First-principles data

Co3 Ga3 Zn1 (Pnma) / r2SCAN / density 8.34 g/cm³ / energy above competing phases 15 meV/atom / cohesive energy 3.61 eV/atom / states at Fermi level 0.27 per eV per atom
Mn1 Nb2 Pd1 (I4/mmm), j: 0.85, double counting: fixed, bands: r2scan, kelvin: 600 / r2SCAN+DMFT at 600 K with J = 0.85 eV and a fixed double counting / magnetic ions' share of the states at the poorer edge of the gap by DMFT, taken as 0 if there is no gap or a wide band sets it 0.00 %
Bi2 O1 S2 (P4/nmm) / vdW-DF3-opt2 / net moment 0.0 μB per atom
F1 N1 W1 (P2_1/c) / r2SCAN / density 9.71 g/cm³ / energy above competing phases 128 meV/atom / cohesive energy 5.86 eV/atom / states at Fermi level 0.27 per eV per atom
Co1 S6 Ta2 (Pm) / r2SCAN+rVV10 / volume 19 Å³ per atom
Hg1 Mn5 (C2/m) / r2SCAN / net moment 0.0 μB per atom
Al1 O4 Sb1 Sr1 (P2_1/c) / r2SCAN / volume 17 Å³ per atom
Be1 In2 S12 Si5 (P1) / HSE06 / computed band gap 3.5 eV
MgAl2O4 (Cmmm) / r2SCAN / energy of formation -3.1 eV per atom [experimental value: MgAl2O4 (Fd-3m): formation enthalpy -2299.1 kJ/mol (298.15 K, oxide melt solution calorimetry)]
O9 Se1 Te2 (P-3c1) / r2SCAN+rVV10 / density 6.22 g/cm³ / energy above competing phases 108 meV/atom / cohesive energy 3.54 eV/atom
NiSb3O6 (P-1) / r2SCAN+U+rVV10 / density 5.89 g/cm³ / energy above competing phases 63 meV/atom
P2 Rb2 Si1 (Ibam), (110) surface / r2SCAN / surface energy 0.2 J/m²
CsCuHfS3 (Cmcm), (011) surface / r2SCAN / surface energy 0.5 J/m²
Al2 Ba1 Cs1 O46 Si14 V8 Y1 (P1) / r2SCAN+U+rVV10 (remark: the magnetic order is undecided) / net moment 0.1 μB per atom
O5 Sr1 Zr2 (Cmme) / r2SCAN / energy of formation -3.4 eV per atom
Se4 Sn1 Y2 (Pnma) / r2SCAN+rVV10 / density 5.28 g/cm³ / energy above competing phases 38 meV/atom / cohesive energy 4.94 eV/atom
LaHfNbO5 (Cmc21) / r2SCAN / volume 14 Å³ per atom
C1 Ti2 Zr1 (P6_3/mmc) / r2SCAN / volume 16 Å³ per atom
As1 In5 P4 (R3m) / r2SCAN+rVV10 / energy of formation -0.3 eV per atom
N2 Ti3 (R-3c) / PBEsol+DMFT at 600 K with a fixed double counting / magnetic ions' share of the states at the poorer edge of the gap by DMFT, taken as 0 if there is no gap or a wide band sets it 0.00 %
Cr1 Hf1 O7 Ti1 (P-1) / r2SCAN+rVV10 / net moment 0.0 μB per atom
Cu1 Fe1 Mg1 O3 (P3m1) / r2SCAN+U / largest atomic moment 4.02 μB / magnetisation 0.00 T / lead of parallel spins over the best other order -8 meV per magnetic atom
Ni4 O19 Sr12 (Pmmm) / r2SCAN / energy of formation -2.4 eV per atom
wurtzite BeTe / r2SCAN / shear modulus 42 GPa / Young's modulus 103 GPa